Simulation summary

1. rutile titanium(IV) oxide (space group P42/mnm), Rh substitutional on Ti (Rh_Ti), 1 in 16: PBEsol net spin moment of the cell 1 μB, largest spin moment on one atom 0.466 μB
2. NbCoSi (space group F-43m): PBEsol+DMFT largest lasting moment of a d shell in the paramagnet 0.037 μB, largest instantaneous moment of a d shell 1.716 μB